Simulation summary

Task: estimate the r2SCAN meta-GGA result for an NbOI2-type monolayer of TiOCl2 (in a form with the cell's two metals shifted opposite ways, on the polar form's lattice) (remark: not checked against measurements).
Answer: energy change on going from the polar form to this one -1.94 meV per 8-atom cell

Q: What does r²SCAN+rVV10 give for an NbOI2-type monolayer of TiOBr2 (in a form with no polar shift, on the polar form's lattice) (remark: not checked against measurements)?
A: The energy change on going from the polar form to this one is 184.17 meV per 8-atom cell.

Q: What does r²SCAN+rVV10 give for an NbOI2-type monolayer of TaOClBr (Cl above, Br below) (in a form with no polar shift, on its own relaxed lattice) (remark: not checked against measurements; it has no polar well)?
A: The energy change on going from the polar form to this one is 0.0 meV per 8-atom cell.

Q: What does HSE06 on r²SCAN+rVV10 geometries give for monolayer NbOBr₂ (NbOI₂ type) (at +2% strain along the metal-oxygen chain axis with the other axis held, in a form with no polar shift, on the polar form's lattice) (remark: not checked against measurements)?
A: The energy change on going from the polar form to this one is 230.76 meV per 8-atom cell.

Q: What does r2SCAN meta-GGA give for an NbOI2-type monolayer of NbOF2 (in a form with no polar shift, on the polar form's lattice) (remark: not checked against measurements)?
A: The energy change on going from the polar form to this one is 17.30 meV per 8-atom cell.